Simulation summary

Task: estimate the PBEsol0 result for the H(i)^0 defect in lithium peroxide in P42/mnm, tetragonal (32-atom simulation cell) (remark: doubtful).
Answer: total spin magnetic moment of the cell 1 Bohr magnetons

Task: estimate the r2SCAN result for the Ta(Ti) defect in TiSn2O4 in P42/mbc, tetragonal (1 of 4 replaced) (remark: doubtful).
Answer: total spin magnetic moment of the cell 1 Bohr magnetons

Q: What does HSE06 give for a vanadium atom occupying a zirconium lattice site in ZrLi2K2Te4 in C222, orthorhombic (1 of 4 replaced)?
A: The total spin magnetic moment of the cell is 1 Bohr magnetons and the largest single-site spin moment (m_max) is 1.385 Bohr magnetons.

Q: What does LDA give for In substituting for W (6-fold site) in a sheet of WSTe (1 in 12) (remark: doubtful)?
A: The total spin magnetic moment of the cell is 0.220 Bohr magnetons and the largest single-site spin moment (m_max) is 0.044 Bohr magnetons.